acac loss from adsorbed MoO2(acac), giving MoO2* + acac*, on Mo(110), acac: acetylacetonate / RPBE//rev-vdW-DF2 (remark: the barrier may be too low, as DFT didn't follow the whole path; an earlier saddle may be higher) / intrinsic activation energy of the surface step, from the adsorbed reactant 0.42 eV
surface reaction CH3C(O)O_ads → CH2C(O)O_ads + H_ads on Ir(111) with 9.7 × 10¹⁴ cm⁻² of preadsorbed O, lateral cell area: 1.03 nm² / optB88-vdW//rev-vdW-DF2 (remark: the same calculation in rev-vdW-DF2 missed its lab check on clean surfaces' barriers; the layer rearranges into a higher form than its reference, and a lower one may exist; the barrier may be too high, as the path starts above the reactants' lowest state; the search may have missed a lower arrangement of the layer) / intrinsic activation energy of the surface step, from the adsorbed reactant 2.00 eV / activation energy of the reverse reaction from the separately adsorbed products 0.61 eV
loss of one Cl atom from adsorbed AlCl3I to the surface, forming AlCl2I* and Cl*, on Al-terminated CuAl2(001) (θ phase) / optB88-vdW//rev-vdW-DF2 (remark: the same calculation in rev-vdW-DF2 missed its lab check) / intrinsic activation energy of the surface step, from the adsorbed reactant 0.21 eV
reaction Al(Me-amd)(CH3)* → Al(CH3)* + Me-amd* on Ru(0001), Me-amd: N,N'-dimethylacetamidinate / RPBE//rev-vdW-DF2 / intrinsic activation energy of the surface step, from the adsorbed reactant 0.11 eV
elementary step *RhCl → *Rh + *Cl on Rh(111) / r²SCAN+rVV10//rev-vdW-DF2 (remark: the same calculation in rev-vdW-DF2 missed its lab check; the slab's lower magnetic state isn't used) / intrinsic activation energy of the surface step, from the adsorbed reactant 0.24 eV
the reaction CH4* → CH3* + H* on Ni-terminated δ-Ni2Si(100) (axes b < a < c) / r²SCAN+rVV10//rev-vdW-DF2 (remark: the same calculation in rev-vdW-DF2 missed its lab check) / intrinsic activation energy of the surface step, from the adsorbed reactant 0.87 eV / energy of the activated complex relative to the reactant in the gas phase 0.50 eV
the reaction SiClF* → SiF* + Cl* on Si-terminated NbSi2(10-12) / r²SCAN+rVV10//rev-vdW-DF2 (remark: the same calculation in rev-vdW-DF2 missed its lab check) / intrinsic activation energy of the surface step, from the adsorbed reactant 0.27 eV
the reaction CH3C(C)CH3* → CH3C(C)CH2* + H* on Al/Co-terminated CoAl(110) / r²SCAN+rVV10//rev-vdW-DF2 (remark: the same calculation in rev-vdW-DF2 missed its lab check; the slab's lower magnetic state isn't used) / intrinsic activation energy of the surface step, from the adsorbed reactant 1.15 eV
elementary step Mo(NH2)F6* → MoF6* + NH2* on the Mo/N termination of β-Mo2N(001) / rev-vdW-DF2 (remark: this method missed its lab check; the barrier may be too low, as DFT didn't follow the whole path) / intrinsic activation energy of the surface step, from the adsorbed reactant 0.40 eV
reaction NH* → H* + N* on Mo/Si-terminated tetragonal MoSi2(110) / optB88-vdW//rev-vdW-DF2 (remark: the same calculation in rev-vdW-DF2 missed its lab check) / intrinsic activation energy of the surface step, from the adsorbed reactant 1.37 eV
W–ligand bond cleavage in W((CH3)3CN)(N(CH3)2)* yielding W(N(CH3)2)* + (CH3)3CN* on W(110) / r²SCAN+rVV10//rev-vdW-DF2 (remark: the same calculation in rev-vdW-DF2 missed its lab check; an earlier saddle may be higher; the saddle is mainly another motion than the bond's breaking) / intrinsic activation energy of the surface step, from the adsorbed reactant 0.55 eV
SiCl2I2(ads) → SiCl2I(ads) + I(ads) on Si-terminated RhSi(011) (MnP type, axes b < a < c) / RPBE//rev-vdW-DF2 (remark: the reactant is unbound in this method, so this means little) / intrinsic activation energy of the surface step, from the adsorbed reactant 0.21 eV